Simulation summary

We ran r²SCAN on an In atom (bonded to 5 O; 2.49 Å from the defect) at an O vacancy (charge +2; the missing O was bonded to 3 In; nearest metals In at 2.3 Å, In at 2.5 Å, In at 2.7 Å, Ga at 3.2 Å and Ga at 3.6 Å) in InGaZnO₄ (amorphous, low density, 4.75 g/cm³) (remark: such values missed their lab check, which had only other elements; a learned potential made the glass) and found that its ¹¹⁵In NMR quadrupolar coupling parameter C_Q is -226 MHz and its electric field gradient asymmetry parameter is 0.84.
We ran r²SCAN on an In atom (bonded to 5 O at 2.07 to 2.17 Å) in amorphous oxide with a metal composition of In:Ga:Zn = 4:1:1 (defect-free, melt-quenched sample 1) (remark: such values missed their lab check, which had only other elements; a learned potential made the glass) and found that its ¹¹⁵In NMR quadrupolar coupling parameter C_Q is 83 MHz and its electric field gradient asymmetry parameter is 0.37.
When an In atom (neighbours O at 2.06, 2.06, 2.14, 2.15 and 2.18 Å; nearest metal Zn at 3.18 Å; 2.43 Å from the defect) at interstitial H (charge +1; as a hydroxyl; nearest metals Zn at 2.3 Å, In at 2.4 Å, In at 2.5 Å, Zn at 2.6 Å and In at 3.0 Å) in amorphous oxide with a metal composition of In:Ga:Zn = 5:1:6 is calculated with HSE06 on r2SCAN geometries (remark: such values missed their lab check, which had only other elements; a learned potential made the glass), the ¹¹⁵In NMR quadrupolar coupling parameter C_Q is 179 MHz and the electric field gradient asymmetry parameter is 0.64.
When an In atom (bonded to 5 O; 2.37 Å from the defect) at an O vacancy holding one H (charge +1; as H on metal; the missing O was bonded to 3 In; nearest metals In at 1.6 Å, In at 2.2 Å, In at 2.4 Å, In at 3.1 Å and In at 3.8 Å) in glassy In₂O₃ is calculated with r²SCAN (remark: such values missed their lab check, which had only other elements; a learned potential made the glass; includes a lasting rearrangement of the glass), the ¹¹⁵In NMR quadrupolar coupling parameter C_Q is 144 MHz and the electric field gradient asymmetry parameter is 0.84.
We ran r²SCAN on an In atom (neighbours O at 2.03, 2.03, 2.09, 2.34 and 2.40 Å; nearest metal Ga at 3.03 Å; 3.08 Å from the defect) at interstitial H (charge +1; as a hydroxyl; nearest metals Zn at 2.4 Å, In at 2.7 Å, In at 2.9 Å, In at 2.9 Å and In at 2.9 Å) in amorphous In-Ga-Zn oxide (In:Ga:Zn = 5:1:3) (remark: such values missed their lab check, which had only other elements; a learned potential made the glass; includes a lasting rearrangement of the glass) and found that its ¹¹⁵In NMR quadrupolar coupling parameter C_Q is 360 MHz and its electric field gradient asymmetry parameter is 0.64.
When an In atom (bonded to 5 O at 2.05 to 2.23 Å) in a-In-Ga-O (cation ratio In:Ga = 3:1) (defect-free, melt-quenched sample 1) is calculated with LAK on r2SCAN geometries (remark: such values missed their lab check, which had only other elements; a learned potential made the glass; the sign means little, as η is near 1), the ¹¹⁵In NMR quadrupolar coupling parameter C_Q is 118 MHz.
When an In atom (neighbours O at 2.06, 2.10, 2.11, 2.14 and 2.17 Å; nearest metal Zn at 3.03 Å; 2.34 Å from the defect) at an O vacancy (charge +2; the missing O was bonded to 4 In; nearest metals In at 2.3 Å, In at 2.3 Å, In at 2.3 Å, In at 2.5 Å and In at 3.3 Å) in a-In-Zn-O (cation ratio In:Zn = 1:1) is calculated with HSE06 on r2SCAN geometries (remark: such values missed their lab check, which had only other elements; a learned potential made the glass; the structure isn't a minimum in HSE06; includes a lasting rearrangement of the glass), the ¹¹⁵In NMR quadrupolar coupling parameter C_Q is 222 MHz and the electric field gradient asymmetry parameter is 0.42.
When an In atom (bonded to 5 O; to 6 O without the defect; 2.47 Å from the defect) at an O vacancy holding two H (charge +2; as one H on metal and a hydroxyl; the missing O was bonded to 4 In; nearest metals In at 2.0 Å, In at 2.2 Å, In at 2.3 Å, In at 2.5 Å and Ga at 3.5 Å) in amorphous oxide with a metal composition of In:Ga:Zn = 3:1:2 is calculated with HSE06 on r2SCAN geometries (remark: such values missed their lab check, which had only other elements; a learned potential made the glass; includes a lasting rearrangement of the glass), the ¹¹⁵In NMR quadrupolar coupling parameter C_Q is 187 MHz.